First-principles data

According to r²SCAN+U, CrSnF4 (C2/c) has a computed min. direct gap of 1.71 eV and a computed electronic band gap Eg with SOC included of 1.69 eV.
At the r2SCAN level, Ba(NH3)(BH4)2 (Pnma) (remark: without LO-TO splitting) shows a highest Γ-point phonon frequency of 3573 cm^-1.
According to r2SCAN, Ba2ZnTeO6 (Fm-3m) has a largest ωLO among the polar modes of 681 cm^-1.
According to HSE06 + spin-orbit coupling, hole carriers in monoclinic SiP2O7 (remark: The holes are so heavy that they may hop rather than move in bands, which the calculation assumes) has a Seebeck coefficient S at T = 600 K and doping concentration 1e+18 cm⁻³ of 768 μV/K, a Seebeck coefficient S at T = 600 K and doping concentration 1e+19 cm⁻³ of 569 μV/K, a Seebeck coefficient S at T = 600 K and doping concentration 1e+20 cm⁻³ of 370 μV/K and a Seebeck coefficient S at T = 600 K and doping concentration 1e+21 cm⁻³ of 164 μV/K.
At the r2SCAN level, Zr2FePtBi2 (I-42d) (at 300 K) shows a median mean free path (MFP) of heat-conducting phonons of 61 nm, a κ-weighted median phonon speed of 2.1 km/s and a median lifetime of heat-carrying phonons of 25 ps.
At the r²SCAN+rVV10 level, MnZrSe4 (C2/m) shows a one-dimensional r.m.s. amplitude of vibration of manganese atoms at 298 K of 0.098 angstrom, a one-dimensional r.m.s. amplitude of vibration of zirconium atoms at 298 K of 0.119 angstrom and a one-dimensional r.m.s. amplitude of vibration of selenium atoms at 298 K of 0.103 angstrom.
At the r²SCAN+rVV10 level, W2MoTe4Se2 (P3m1) (remark: has imaginary modes) shows a most negative phonon frequency of -8 cm^-1 and a maximum phonon frequency of 296 cm^-1.
According to r2SCAN, Y4SiSe2S (P2/m) has a phonon energy at which the cumulative resistivity at 77 K reaches 50% of its total of 15 meV.